Calculated properties

compound, symmetry, theory, net spin moment [μB/atom]
InSc2N, P6_3/mmc, rev-vdW-DF2, 0.00
SnTiO4, P-42_1m, HSE06, 0.00